First-principles data

When the point defect H(i) in trigonal lanthanum thorium nitride (LaTh3N5) (P3m1) is calculated with the study of a defect in HSE06 (on r2SCAN's structures), the HSE06 donor charge transition level below the conduction band minimum is 1.02 eV, the HSE06 acceptor ionisation energy of the defect, measured from the top of the valence band is 0.89 eV and the HSE06 trap depth of the deepest defect level, relative to the nearest band edge is 0.89 eV. When the point defect H(i) in tetragonal cadmium beryllium telluride (CdBeTe2) (I-42d) is calculated with the study of a defect in HSE06 (on r2SCAN's structures), the HSE06 donor charge transition level below the conduction band minimum is 1.61 eV, the HSE06 acceptor ionisation energy of the defect, measured from the top of the valence band is 1.05 eV and the HSE06 trap depth of the deepest defect level, relative to the nearest band edge is 1.05 eV. We ran the study of a defect in HSE06 (on r2SCAN+rVV10's structures) on the point defect H(i) in orthorhombic AgTe3I (Pmna) and found that its HSE06 donor charge transition level below the conduction band minimum is 0.92 eV, its HSE06 acceptor ionisation energy of the defect, measured from the top of the valence band is 1.01 eV and its HSE06 trap depth of the deepest defect level, relative to the nearest band edge is 0.64 eV. We ran the study of a defect in HSE06 (on r2SCAN+rVV10's structures) on interstitial H in TaNbV2O10 (P21/c) and found that its HSE06 donor charge transition level below the conduction band minimum is 0.23 eV and its HSE06 trap depth of the deepest defect level, relative to the nearest band edge is 0.23 eV. When interstitial H in AlH3 (R-3c) is calculated with a hydrogen-like model (on r2SCAN's band mass), the HSE06 donor charge transition level below the conduction band minimum is 0.04 eV and the HSE06 trap depth of the deepest defect level, relative to the nearest band edge is 0.04 eV. When the point defect H(i) in spinel CdAl2S4 (Fd-3m) is calculated with the study of a defect in HSE06 (on r2SCAN+rVV10's structures), the HSE06 donor charge transition level below the conduction band minimum is 1.06 eV, the HSE06 acceptor ionisation energy of the defect, measured from the top of the valence band is 2.47 eV and the HSE06 trap depth of the deepest defect level, relative to the nearest band edge is 1.06 eV. When interstitial H in AlWN3 (Cc) is calculated with the study of a defect in HSE06 (on r2SCAN's structures), the HSE06 donor charge transition level below the conduction band minimum is 0.82 eV and the HSE06 trap depth of the deepest defect level, relative to the nearest band edge is 0.82 eV. When the point defect H(i) in cubic lutetium magnesium telluride (Lu2MgTe4) (Fd-3m) is calculated with the study of a defect in HSE06 (on r2SCAN+rVV10's structures), the HSE06 donor charge transition level below the conduction band minimum is 0.56 eV, the HSE06 acceptor ionisation energy of the defect, measured from the top of the valence band is 0.80 eV and the HSE06 trap depth of the deepest defect level, relative to the nearest band edge is 0.56 eV. We ran the study of a defect in HSE06 (on r2SCAN's structures) on the point defect H(i) in rhombohedral lithium indium oxide (Li3InO3) (R-3) and found that its HSE06 donor charge transition level below the conduction band minimum is 0.09 eV, its HSE06 acceptor ionisation energy of the defect, measured from the top of the valence band is 4.68 eV and its HSE06 trap depth of the deepest defect level, relative to the nearest band edge is 0.09 eV. When the point defect H(i) in tetragonal NaAlPo2 (I4/mcm) is calculated with the study of a defect in HSE06 (on r2SCAN+rVV10's structures), the HSE06 donor charge transition level below the conduction band minimum is 0.52 eV, the HSE06 acceptor ionisation energy of the defect, measured from the top of the valence band is 0.92 eV and the HSE06 trap depth of the deepest defect level, relative to the nearest band edge is 0.52 eV.